Computed values

Q: What does DFT-r2SCAN give for Nb2PtAl (Fm-3m, #225)?
A: The highest magnetic moment on any atom is 0.32 μB, the saturation magnetization is 0.22 T, the abs(P(EF)) is 14 % and the min(E_non-FM) − EFM is 7 meV per magnetic atom.

Q: What does DFT-r2SCAN give for AgO (P4/mbm, #127) (remark: the magnetic order is undecided)?
A: The highest magnetic moment on any atom is 0.20 μB, the saturation magnetization is 0.09 T, the abs(P(EF)) is 25 % and the min(E_non-FM) − EFM is 0.0 meV per magnetic atom.